Formula	Symmetry	Theory	Formation energy [eV per atom]
hexagonal HfZrCS	P6₃mc	r2SCAN+SOC	-1.56
tetragonal ordered Sr₀.₈Ba₀.₂S	I4/mmm	SevenNet-l3i5+D3(BJ) (machine-learned potential)	-2.27
CaZnGa3	I-4m2	r2SCAN	-0.44
triclinic HgHBr	P1	HSE06+D3(BJ)	-0.37
orthorhombic Cu₂PtNi	Pmmm	PBEsol	-0.03
orthorhombic CuIr₃	Cmmm	PBEsol	0.16
cubic LiScRhSb	F4̄3m	PBEsol	-0.89
tetragonal BaCaBiF	P4/nmm	LDA	-2.13